DFT results

free-standing rutile (P42/mnm) TiO₂(110) slab with 6 cation layers, 2×1 lateral cell (38 Å²), no adsorbates, 1 substitutional Hf at Ti sites, dopants in the subsurface cation layer | r²SCAN on r²SCAN+rVV10 geometries (remark: the same calculation in r2SCAN+rVV10 missed its lab check) | segregation energy from the film's middle (negative if favorable): -0.042 eV per Hf